{"formula": "COS", "sg": "R3m, No. 160", "xc": "HSE06+D3", "net magnetic moment μ [Bohr magnetons per atom]": 0.0}
{"formula": "Zn2O4Te", "sg": "P213, No. 198", "xc": "HSE06", "calculated minimum direct band gap [eV]": 4.54, "crystal density [g cm⁻³]": 5.55, "ΔE vs. competing phases [meV per atom]": 59}